## free-standing wurtzite (P6_3mc) GaN(0001) slab with 4 cation layers, (2×2) surface cell of 35 Å², F⁻ added to the positive face and H⁺ to the negative face, 3 of each
r²SCAN+rVV10 results
remark: not checked against measurements
surface stress along the 6.37 Å cell edge (tensile positive): 1.15 N/m
transverse surface stress (90° to the 6.37 Å cell axis, tensile > 0): 1.13 N/m
absolute shear surface stress along the 6.37 Å lattice vector: 0.01 N/m